Calculated properties

MgZr2Be2 (P4/mbm), (001) surface, slab: large by r²SCAN -> r²SCAN ΔE_ads(F) -3.053 eV